With r2SCAN on HSE06 geometries, we obtain for a complex of a Zr substitutional on Hf and a Ti substitutional on Hf in HfO2 (hafnia) (space group Pca2_1, #29) (charge -1, spin 1/2, about C1 symmetry, nucleus: O with 2 Hf at 2.01 to 2.10 Å and 1 Ti at 2.11 Å, 2.11 Å from the atom with the most spin) (remark: the electron may be partly the host's own; in a test radical the isotropic part was over 25% off the all-electron value) an a_iso(¹⁷O) of 1.14 MHz and a ¹⁷O dipolar hyperfine coupling T (A∥ = a_iso + 2T) of -1.24 MHz.